First-principles data

formula	symmetry	system	theory	calculated electronic band gap [eV]
Fe3TeO6	R3, rhombohedral	-0.75% uniaxial strain along [0001]	DFT-PBE	0.0